Calculated properties

[r2SCAN+U] Ba₂LaMoO₆ in P2₁/c, No. 14: electron occupation of the 4d subshell per molybdenum atom = 3.4, occupied Mo 4d band center relative to the valence band maximum = -4.71 eV, electron occupation of the 2p subshell per oxygen atom = 4.9, occupied O 2p band center relative to the valence band maximum = -3.23 eV
[r²SCAN] CaCuGa in Pnma: electron occupation of the 3d subshell per copper atom = 9.7, occupied Cu 3d band center relative to the Fermi level = -3.13 eV, electron occupation of the 4s subshell per gallium atom = 1.5, occupied Ga 4s band center relative to the Fermi level = -6.17 eV, electron occupation of the 4p subshell per gallium atom = 3.0, occupied Ga 4p band center relative to the Fermi level = -2.06 eV
[r2SCAN+rVV10] C₄H₁₂O₁₄P₂Zn in P1̄, No. 2: electron occupation of the 3p subshell per phosphorus atom = 1.1, occupied P 3p band center relative to the valence band maximum = -5.04 eV, electron occupation of the 2p subshell per oxygen atom = 4.9, occupied O 2p band center relative to the valence band maximum = -3.35 eV
[r²SCAN] NbPtAuZn in P4mm, No. 99: electron occupation of the 4d subshell per niobium atom = 4.3, occupied Nb 4d band center relative to the Fermi level = -2.57 eV, electron occupation of the 5d subshell per platinum atom = 9.0, occupied Pt 5d band center relative to the Fermi level = -4.02 eV, electron occupation of the 5d subshell per gold atom = 9.6, occupied Au 5d band center relative to the Fermi level = -5.31 eV
[r²SCAN] La₂Pd₄BiAs₃ in P4̄m2, No. 115: electron occupation of the 5d subshell per lanthanum atom = 2.0, occupied La 5d band center relative to the Fermi level = -2.58 eV, electron occupation of the 4f subshell per lanthanum atom = 0.2, occupied La 4f band center relative to the Fermi level = -1.93 eV, electron occupation of the 4d subshell per palladium atom = 9.3, occupied Pd 4d band center relative to the Fermi level = -3.34 eV
[r²SCAN] Tl₃BiSc₂S₆ in C2/m, No. 12: electron occupation of the 6s subshell per thallium atom = 1.9, occupied Tl 6s band center relative to the valence band maximum = -4.86 eV, electron occupation of the 6p subshell per thallium atom = 0.9, electron occupation of the 6s subshell per bismuth atom = 2.0, occupied Bi 6s band center relative to the valence band maximum = -10.34 eV, electron occupation of the 6p subshell per bismuth atom = 2.1
[r²SCAN] TiAl3-type Pd3Tl in I4/mmm: electron occupation of the 4d subshell per palladium atom = 9.4, occupied Pd 4d band center relative to the Fermi level = -2.43 eV, electron occupation of the 6s subshell per thallium atom = 1.3, occupied Tl 6s band center relative to the Fermi level = -7.22 eV, electron occupation of the 6p subshell per thallium atom = 1.9, occupied Tl 6p band center relative to the Fermi level = -3.45 eV
[r²SCAN] KMgP3O9 in R3: electron occupation of the 3p subshell per potassium atom = 6.0, occupied K 3p band center relative to the valence band maximum = -10.44 eV, electron occupation of the 3p subshell per phosphorus atom = 1.1, occupied P 3p band center relative to the valence band maximum = -5.20 eV, electron occupation of the 2p subshell per oxygen atom = 5.1, occupied O 2p band center relative to the valence band maximum = -2.51 eV
[r²SCAN] Sc₄Pd₂AgZn in R3̄m, No. 166: electron occupation of the 3d subshell per zinc atom = 9.9, occupied Zn 3d band center relative to the Fermi level = -7.33 eV
[r²SCAN] La₂Co₂Ni in C2/m, No. 12: electron occupation of the 3d subshell per cobalt atom = 7.8, occupied Co 3d band center relative to the Fermi level = -2.16 eV
[r²SCAN] ZrTi5Co4 in P4/mmm: electron occupation of the 4d subshell per zirconium atom = 3.4, occupied Zr 4d band center relative to the Fermi level = -1.37 eV, electron occupation of the 3d subshell per titanium atom = 2.9, occupied Ti 3d band center relative to the Fermi level = -2.05 eV, electron occupation of the 3d subshell per cobalt atom = 7.8, occupied Co 3d band center relative to the Fermi level = -2.62 eV
[r2SCAN+U+rVV10] alpha-CoC₂O₄·2H₂O: electron occupation of the 2p subshell per oxygen atom = 4.8, occupied O 2p band center relative to the valence band maximum = -4.35 eV
[r²SCAN] Pd₅Ga₂Sn in I4/mcm, No. 140: electron occupation of the 5s subshell per tin atom = 1.3, occupied Sn 5s band center relative to the Fermi level = -8.19 eV, electron occupation of the 5p subshell per tin atom = 2.6, occupied Sn 5p band center relative to the Fermi level = -3.74 eV
[r2SCAN+rVV10] C₁₉H₁₄NP in P1̄, No. 2: electron occupation of the 2p subshell per carbon atom = 2.9, occupied C 2p band center relative to the valence band maximum = -4.74 eV, electron occupation of the 1s subshell per hydrogen atom = 0.7, occupied H 1s band center relative to the valence band maximum = -5.82 eV, electron occupation of the 3p subshell per phosphorus atom = 2.8, occupied P 3p band center relative to the valence band maximum = -2.75 eV
[r²SCAN] HfNb2C3 in Immm: electron occupation of the 5d subshell per hafnium atom = 2.8, electron occupation of the 4d subshell per niobium atom = 3.8, electron occupation of the 2p subshell per carbon atom = 3.3, occupied C 2p band center relative to the Fermi level = -4.15 eV
[r²SCAN] Mg₃TiIr₂ in Fd3̄m, No. 227: electron occupation of the 3d subshell per titanium atom = 3.0, occupied Ti 3d band center relative to the Fermi level = -2.59 eV, electron occupation of the 5d subshell per iridium atom = 8.3, occupied Ir 5d band center relative to the Fermi level = -2.86 eV
[r²SCAN] AgGeS₂ in Pmn2₁, No. 31: electron occupation of the 4d subshell per silver atom = 9.8, occupied Ag 4d band center relative to the Fermi level = -3.32 eV, electron occupation of the 4s subshell per germanium atom = 1.5, occupied Ge 4s band center relative to the Fermi level = -8.56 eV, electron occupation of the 4p subshell per germanium atom = 2.1, electron occupation of the 3p subshell per sulfur atom = 4.6
[r²SCAN] Hf2Pd2Au2InAl in P-4m2: electron occupation of the 5d subshell per hafnium atom = 3.0, occupied Hf 5d band center relative to the Fermi level = -3.04 eV, electron occupation of the 4d subshell per palladium atom = 9.3, occupied Pd 4d band center relative to the Fermi level = -3.52 eV, electron occupation of the 5d subshell per gold atom = 9.5, occupied Au 5d band center relative to the Fermi level = -5.70 eV
[r²SCAN] Sc4Zr2Ge3C3 in C2/c: electron occupation of the 3d subshell per scandium atom = 1.7, electron occupation of the 4d subshell per zirconium atom = 2.8, electron occupation of the 4s subshell per germanium atom = 1.5, occupied Ge 4s band center relative to the Fermi level = -8.17 eV, electron occupation of the 4p subshell per germanium atom = 3.0, occupied Ge 4p band center relative to the Fermi level = -2.26 eV
[r²SCAN] TiPdGe in P6̄2m, No. 189: electron occupation of the 3d subshell per titanium atom = 2.8, occupied Ti 3d band center relative to the Fermi level = -1.78 eV, electron occupation of the 4d subshell per palladium atom = 9.2, occupied Pd 4d band center relative to the Fermi level = -3.86 eV, electron occupation of the 4s subshell per germanium atom = 1.4, occupied Ge 4s band center relative to the Fermi level = -9.44 eV
[r2SCAN+rVV10] C₁₀H₁₄B₂Cl₄N₂O₄Pt in P1̄, No. 2: electron occupation of the 2p subshell per boron atom = 1.3, occupied B 2p band center relative to the valence band maximum = -5.39 eV, electron occupation of the 2p subshell per carbon atom = 2.8, occupied C 2p band center relative to the valence band maximum = -5.46 eV, electron occupation of the 2p subshell per oxygen atom = 4.9, occupied O 2p band center relative to the valence band maximum = -4.67 eV
[r2SCAN+U] La₂FeInO₆ in P2₁/c, No. 14: electron occupation of the 5d subshell per lanthanum atom = 1.1, occupied La 5d band center relative to the valence band maximum = -2.89 eV, electron occupation of the 4f subshell per lanthanum atom = 0.2, occupied La 4f band center relative to the valence band maximum = -2.05 eV, electron occupation of the 3d subshell per iron atom = 5.6, occupied Fe 3d band center relative to the valence band maximum = -5.79 eV
[r²SCAN] La₃Sc₅ in Cmmm, No. 65: electron occupation of the 5d subshell per lanthanum atom = 2.9, occupied La 5d band center relative to the Fermi level = -1.00 eV, electron occupation of the 4f subshell per lanthanum atom = 0.1, occupied La 4f band center relative to the Fermi level = -0.40 eV, electron occupation of the 3d subshell per scandium atom = 1.7, occupied Sc 3d band center relative to the Fermi level = -0.71 eV
[r²SCAN] SrBi₂InO₆ in R3, No. 146: electron occupation of the 6s subshell per bismuth atom = 1.6, occupied Bi 6s band center relative to the Fermi level = -9.12 eV, electron occupation of the 6p subshell per bismuth atom = 1.3, occupied Bi 6p band center relative to the Fermi level = -4.55 eV, electron occupation of the 5s subshell per indium atom = 0.6, occupied In 5s band center relative to the Fermi level = -5.81 eV
[r²SCAN] ScZrGa in P6₃/mmc, No. 194: electron occupation of the 3d subshell per scandium atom = 1.8, occupied Sc 3d band center relative to the Fermi level = -1.38 eV, electron occupation of the 4d subshell per zirconium atom = 3.1, occupied Zr 4d band center relative to the Fermi level = -1.37 eV, electron occupation of the 4s subshell per gallium atom = 1.2, occupied Ga 4s band center relative to the Fermi level = -6.44 eV
[r2SCAN+rVV10] YScSbTe in R3m, No. 160: electron occupation of the 4d subshell per yttrium atom = 2.2, occupied Y 4d band center relative to the Fermi level = -2.67 eV, electron occupation of the 3d subshell per scandium atom = 1.8, occupied Sc 3d band center relative to the Fermi level = -2.63 eV, electron occupation of the 5s subshell per antimony atom = 1.5, occupied Sb 5s band center relative to the Fermi level = -9.75 eV
[r2SCAN+rVV10] C₁₇H₁₄O₅S in P1̄, No. 2: electron occupation of the 2p subshell per carbon atom = 2.8, occupied C 2p band center relative to the valence band maximum = -4.66 eV, electron occupation of the 1s subshell per hydrogen atom = 0.7, occupied H 1s band center relative to the valence band maximum = -5.23 eV, electron occupation of the 2p subshell per oxygen atom = 4.6, occupied O 2p band center relative to the valence band maximum = -4.10 eV
[r²SCAN] Au5InSb2 in P21/m: electron occupation of the 5d subshell per gold atom = 9.7, occupied Au 5d band center relative to the Fermi level = -4.54 eV, electron occupation of the 5s subshell per indium atom = 1.6, occupied In 5s band center relative to the Fermi level = -4.59 eV, electron occupation of the 5p subshell per indium atom = 1.7, occupied In 5p band center relative to the Fermi level = -4.03 eV
[r²SCAN] Ba4SrSn5O15 in P4/mmm: electron occupation of the 5p subshell per barium atom = 5.9, occupied Ba 5p band center relative to the valence band maximum = -10.37 eV, electron occupation of the 5s subshell per tin atom = 0.6, occupied Sn 5s band center relative to the valence band maximum = -6.77 eV, electron occupation of the 5p subshell per tin atom = 0.9, occupied Sn 5p band center relative to the valence band maximum = -3.95 eV
[r2SCAN+rVV10] Ca₂LaInTe₄ in P2/m, No. 10: electron occupation of the 5d subshell per lanthanum atom = 1.8, electron occupation of the 4f subshell per lanthanum atom = 0.2, occupied La 4f band center relative to the Fermi level = -2.42 eV, electron occupation of the 5s subshell per indium atom = 1.9, occupied In 5s band center relative to the Fermi level = -3.34 eV, electron occupation of the 5p subshell per indium atom = 1.2
[r²SCAN] La₄RhInGe₄ in C2/m, No. 12: electron occupation of the 4p subshell per germanium atom = 2.8, occupied Ge 4p band center relative to the Fermi level = -2.37 eV
[r2SCAN+rVV10] KNa₂TlI₄ in P2/m, No. 10: electron occupation of the 3p subshell per potassium atom = 6.0, occupied K 3p band center relative to the valence band maximum = -13.00 eV, electron occupation of the 6s subshell per thallium atom = 2.0, occupied Tl 6s band center relative to the valence band maximum = -3.87 eV, electron occupation of the 6p subshell per thallium atom = 1.0, electron occupation of the 5p subshell per iodine atom = 5.6